Simulation summary

Calculations on MgAg(110)/CdF2(110), fit 2 with r²SCAN+rVV10 with HSE06 band edges (remark: this method failed a lab check: a barrier's change between two metals on one substrate) yield a Schottky barrier height for electrons of -0.114 eV and a Schottky barrier height for holes of 5.34 eV.
With r²SCAN+rVV10, we obtain for Fm-3m HgF2(110) on C2/c ZrMo2O8(001) an ideal work of separation of 0.901 J/m², a shortest interfacial contact distance of 2.05 Å and an interfacial dipole shift of -1.44 eV.
Calculations on NaSi2N3 (P3_1) with G₀W₀@r²SCAN yield a calculated minimum direct band gap (G0W0+SOC) of 6.39 eV and a calculated ΔEg (direct minus fundamental, SOC-corrected G0W0) of 0.00 eV.
Calculations on SrGd2O4(001) covered by RbBr(100) with r²SCAN+rVV10 yield an ideal work of separation of 0.440 J/m², a shortest interfacial contact distance of 2.87 Å and an interfacial dipole shift of -0.506 eV.
Calculations on monolayer Bi2Te3 on Pb(111) with r²SCAN+rVV10 yield an unrelaxed work of separation W_sep of 0.421 J/m², an interlayer distance of 3.27 Å, a work function Φ of the contact of 3.83 eV and a ΔE_vac on adding the sheet of 0.419 eV.
Calculations on the HfSe2/PtTe2 vdW heterojunction with r²SCAN+rVV10 with HSE06 band edges (remark: unreliable, as it has next to no gap) yield an electron barrier from PtTe2 into HfSe2 of -0.703 eV.
Calculations on R-3m BaSiF6(10-10) on Fm-3m PbSe(100) with r²SCAN+rVV10 yield an ideal work of separation of 0.242 J/m², a shortest interfacial contact distance of 2.99 Å and an interfacial dipole shift of 0.0579 eV.
With r²SCAN+rVV10 with HSE06 band edges, we obtain for CaI2(0001) deposited on KNdTe2(0001) (remark: 4f levels left out) a hole barrier from CaI2 into KNdTe2 of -4.10 eV and an electron barrier from KNdTe2 into CaI2 of -1.41 eV.
With r²SCAN+rVV10, we obtain for PbBi2S4(100) covered by SrF2(111) an ideal work of separation of 0.395 J/m², a shortest interfacial contact distance of 2.54 Å and an interfacial dipole shift of -0.391 eV.
Calculations on HfSe2(0001) deposited on cubic BN(110) with r²SCAN+rVV10 with HSE06 band edges yield a hole barrier from HfSe2 into BN of 2.32 eV and an electron barrier from BN into HfSe2 of -2.47 eV.
Calculations on P63mc GaN(0001)B on P-3m1 ZrS2(0001), fit 2 with r²SCAN+rVV10 with HSE06 band edges yield a hole barrier from GaN into ZrS2 of 1.02 eV and an electron barrier from ZrS2 into GaN of 2.55 eV.
Calculations on AuSn(10-10) covered by LaS(100), fit 3 with r²SCAN+rVV10 yield an ideal work of separation of 1.28 J/m², a shortest interfacial contact distance of 3.11 Å and a contact potential difference (CPD) of -2.34 eV.